Calculated properties

| Formula | Space group | Case | Theory | Remark | Result |
|---|---|---|---|---|---|
| GeSi3 | P-4m2 | Ir on Si's site, an ordered alloy, on the 1c site with 4 Si neighbours at a mean 2.36 Å, with the pure elements as reservoirs | rev-vdW-DF2 with HSE06 band edges | not checked against measurements | ΔHf (EF = E_VBM + Eg/2) 0.40 eV; defect charge state q (EF at midgap) 1 e |
| zinc-blende aluminum phosphide | - | As atom occupying an Al lattice site, chemical potentials referenced to the elemental phases | rev-vdW-DF2 with HSE06 band edges | not checked against measurements | ΔHf (EF = E_VBM + Eg/2) 2.62 eV; defect charge state q (EF at midgap) 1 e |
| HZO | P21 | Sb atom occupying a Zr lattice site, ordered alloy, elemental reference states for all atomic chemical potentials | rev-vdW-DF2 with HSE06 band edges | not checked against measurements | ΔHf (EF = E_VBM + Eg/2) 7.33 eV; defect charge state q (EF at midgap) 1 e |
| Dy2O3 | Ia-3 | H on O's site, with the pure elements as reservoirs | r2SCAN with HSE06 band edges | the guest's 4f shell is frozen; not checked against measurements | ΔHf (EF = E_VBM + Eg/2) 3.99 eV; defect charge state q (EF at midgap) 1 e |
| Al7BN8 | Cm | H atom occupying a N lattice site, ordered alloy, 2a site coordinated by 1 B and 3 Al at an average distance of 1.83 Å, chemical potentials set to those of the pure elements | rev-vdW-DF2 with HSE06 band edges | not checked against measurements | ΔHf (EF = E_VBM + Eg/2) 3.71 eV; defect charge state q (EF at midgap) 2 e |
| zinc-blende indium antimonide | - | C atom occupying a Sb lattice site, chemical potentials referenced to the elemental phases | r2SCAN+rVV10 with HSE06 band edges | an unsure finite-size correction; not checked against measurements | ΔHf (EF = E_VBM + Eg/2) 3.38 eV; defect charge state q (EF at midgap) -1 e |
| 2H-MoS2 | P63/mmc | Ba on Mo's site, with the pure elements as reservoirs | rev-vdW-DF2 with HSE06 band edges | not converged with the cell's size; not checked against measurements | ΔHf (EF = E_VBM + Eg/2) 4.90 eV; defect charge state q (EF at midgap) -1 e |
| zinc-blende gallium phosphide | F-43m | Sn atom occupying a Ga lattice site, chemical potentials referenced to the elemental phases | rev-vdW-DF2 with HSE06 band edges | not checked against measurements | ΔHf (EF = E_VBM + Eg/2) 1.39 eV; defect charge state q (EF at midgap) 1 e |
| cubic scandium oxide | Ia-3 | P atom occupying a Sc lattice site, 8a site, 6-fold coordinated by O, average neighbour distance 2.12 Å, with elemental reservoirs | hybrid DFT (HSE06) | a hybrid suits this metal reservoir poorly; not checked against measurements | ΔHf (EF = E_VBM + Eg/2) 5.76 eV; defect charge state q (EF at midgap) 2 e; formation energy E_f of the defect with charge +2 for a Fermi level at the top of the valence band 0.05 eV; formation energy E_f of the defect with charge 0 for a Fermi level at the top of the valence band 7.17 eV |
| Si2ON2 | Cmc21 | interstitial Ru, with the pure elements as reservoirs | hybrid DFT (HSE06) | a lower state may be missing; a hybrid suits this metal reservoir poorly; not checked against measurements | ΔHf (EF = E_VBM + Eg/2) 4.90 eV; defect charge state q (EF at midgap) 1 e; formation energy E_f of the defect with charge +2 for a Fermi level at the top of the valence band 0.05 eV; formation energy E_f of the defect with charge +1 for a Fermi level at the top of the valence band 1.60 eV; formation energy E_f of the defect with charge 0 for a Fermi level at the top of the valence band 5.11 eV; formation energy E_f of the defect with charge -1 for a Fermi level at the top of the valence band 9.20 eV |
| monoclinic arsenic triselenide | P21/c | B atom occupying a Se lattice site, Wyckoff site 4e with 2 As neighbors at an average distance of 2.41 Å, chemical potentials set to those of the pure elements | r2SCAN+rVV10 with HSE06 band edges | a lower state may be missing; not checked against measurements | ΔHf (EF = E_VBM + Eg/2) 1.74 eV; defect charge state q (EF at midgap) -1 e |
| zinc-blende GeSi | - | Cd atom occupying a Ge lattice site, chemical potentials referenced to the elemental phases | r2SCAN with HSE06 band edges | not checked against measurements | ΔHf (EF = E_VBM + Eg/2) 2.27 eV; defect charge state q (EF at midgap) -1 e |
| tetragonal perovskite barium titanate | - | interstitial Mg atom, chemical potentials referenced to the elemental phases | rev-vdW-DF2 with HSE06 band edges | the perfect host is probably unstable at 0 K; a lower state may be missing; not checked against measurements | ΔHf (EF = E_VBM + Eg/2) -0.47 eV; defect charge state q (EF at midgap) 2 e |
| alpha-tin monoxide | P4/nmm | As atom occupying a Sn lattice site, chemical potentials referenced to the elemental phases | hybrid DFT (HSE06) | an unsure finite-size correction; not checked against measurements | ΔHf (EF = E_VBM + Eg/2) 1.53 eV; defect charge state q (EF at midgap) 1 e; formation energy E_f of the defect with charge +1 for a Fermi level at the top of the valence band 1.36 eV |
| wurtzite GaN | P63mc | interstitial Mg, with the pure elements as reservoirs | hybrid DFT (HSE06) | a lower state may be missing; not checked against measurements | ΔHf (EF = E_VBM + Eg/2) 2.41 eV; defect charge state q (EF at midgap) 2 e; formation energy E_f of the defect with charge +2 for a Fermi level at the top of the valence band -0.80 eV |
| cubic strontium titanate | Pm-3m | Hf atom occupying a Sr lattice site, chemical potentials referenced to the elemental phases | r2SCAN with HSE06 band edges | not checked against measurements | ΔHf (EF = E_VBM + Eg/2) -1.66 eV; defect charge state q (EF at midgap) 2 e |
| boron carbide | Cm | Si atom occupying a C lattice site, 2a site, 6-fold coordinated by B, average neighbour distance 1.74 Å, with elemental reservoirs | hybrid DFT (HSE06) | not checked against measurements | ΔHf (EF = E_VBM + Eg/2) 1.34 eV; defect charge state q (EF at midgap) 0.00 e; formation energy E_f of the defect with charge 0 for a Fermi level at the top of the valence band 1.34 eV |
| zinc-blende InAs | F-43m | Te on As's site, with the pure elements as reservoirs | rev-vdW-DF2 with HSE06 band edges | not checked against measurements | ΔHf (EF = E_VBM + Eg/2) -0.29 eV; defect charge state q (EF at midgap) 1 e |
| rhombohedral lithium niobate | R3c | As atom occupying a Nb lattice site, chemical potentials referenced to the elemental phases | rev-vdW-DF2 with HSE06 band edges | not checked against measurements | ΔHf (EF = E_VBM + Eg/2) 6.06 eV; defect charge state q (EF at midgap) 0.00 e |
| cubic boron arsenide | F-43m | interstitial W atom, chemical potentials referenced to the elemental phases | rev-vdW-DF2 with HSE06 band edges | a lower state may be missing; not checked against measurements | ΔHf (EF = E_VBM + Eg/2) 6.31 eV; defect charge state q (EF at midgap) 0.00 e |
| 2H-molybdenum diselenide | - | P atom occupying a Mo lattice site, chemical potentials referenced to the elemental phases | rev-vdW-DF2 with HSE06 band edges | not checked against measurements | ΔHf (EF = E_VBM + Eg/2) 4.04 eV; defect charge state q (EF at midgap) -1 e |
| zirconium silicate | I41/amd | As atom occupying an O lattice site, chemical potentials referenced to the elemental phases | r2SCAN with HSE06 band edges | not checked against measurements | ΔHf (EF = E_VBM + Eg/2) 9.65 eV; defect charge state q (EF at midgap) 1 e |
| 2H-tungsten disulfide | P63/mmc | Fe atom occupying a W lattice site, chemical potentials referenced to the elemental phases | r2SCAN+rVV10 with HSE06 band edges | not checked against measurements | ΔHf (EF = E_VBM + Eg/2) 3.25 eV; defect charge state q (EF at midgap) -1 e |
| rutile magnesium fluoride | P42/mnm | In atom occupying a Mg lattice site, chemical potentials referenced to the elemental phases | hybrid DFT (HSE06) | not checked against measurements | ΔHf (EF = E_VBM + Eg/2) 4.11 eV; defect charge state q (EF at midgap) 1 e; formation energy E_f of the defect with charge +1 for a Fermi level at the top of the valence band -0.62 eV; formation energy E_f of the defect with charge 0 for a Fermi level at the top of the valence band 6.18 eV; formation energy E_f of the defect with charge -1 for a Fermi level at the top of the valence band 13.17 eV |
| α-germanium telluride | - | B atom occupying a Ge lattice site, chemical potentials referenced to the elemental phases | rev-vdW-DF2 with HSE06 band edges | not checked against measurements | ΔHf (EF = E_VBM + Eg/2) 2.54 eV; defect charge state q (EF at midgap) 1 e |
| cristobalite-like germanium diselenide | I-42d | Y atom occupying a Ge lattice site, chemical potentials referenced to the elemental phases | rev-vdW-DF2 with HSE06 band edges | not converged with the cell's size; not checked against measurements | ΔHf (EF = E_VBM + Eg/2) -2.43 eV; defect charge state q (EF at midgap) -1 e |
| indium gallium zinc oxide | R3m | Ta atom occupying a Ga lattice site, chemical potentials referenced to the elemental phases | rev-vdW-DF2 with HSE06 band edges | not checked against measurements | ΔHf (EF = E_VBM + Eg/2) -3.65 eV; defect charge state q (EF at midgap) 2 e |
| B-niobium pentoxide | C2/c | C atom occupying an O lattice site, 8f Wyckoff site, 2 Nb neighbours at a mean 1.94 Å, elemental reservoirs | hybrid DFT (HSE06) | a lower state may be missing; an unsure finite-size correction; not checked against measurements | ΔHf (EF = E_VBM + Eg/2) 0.41 eV; defect charge state q (EF at midgap) 6 e; formation energy E_f of the defect with charge +6 for a Fermi level at the top of the valence band -12.10 eV |
| rhombohedral antimony telluride | R-3m | Fe atom occupying a Sb lattice site, chemical potentials referenced to the elemental phases | r2SCAN+rVV10 with HSE06 band edges | an unsure finite-size correction; not checked against measurements | ΔHf (EF = E_VBM + Eg/2) 0.45 eV; defect charge state q (EF at midgap) -1 e |
| antiferroelectric lead zirconate | - | Sr atom occupying a Pb lattice site, on the 4h site with 8 O neighbours at a mean 2.73 Å, elemental reservoirs | r2SCAN with HSE06 band edges | not checked against measurements | ΔHf (EF = E_VBM + Eg/2) -4.36 eV; defect charge state q (EF at midgap) 0.00 e |
| cubic calcium fluoride | - | Zr atom occupying a Ca lattice site, chemical potentials referenced to the elemental phases | rev-vdW-DF2 with HSE06 band edges | not checked against measurements | ΔHf (EF = E_VBM + Eg/2) 0.22 eV; defect charge state q (EF at midgap) 2 e |
| beta-silicon nitride | - | interstitial As atom, chemical potentials referenced to the elemental phases | hybrid DFT (HSE06) | a lower state may be missing; not checked against measurements | ΔHf (EF = E_VBM + Eg/2) 6.32 eV; defect charge state q (EF at midgap) 0.00 e; formation energy E_f of the defect with charge +3 for a Fermi level at the top of the valence band 1.76 eV; formation energy E_f of the defect with charge +2 for a Fermi level at the top of the valence band 1.79 eV; formation energy E_f of the defect with charge +1 for a Fermi level at the top of the valence band 3.47 eV; formation energy E_f of the defect with charge 0 for a Fermi level at the top of the valence band 6.32 eV |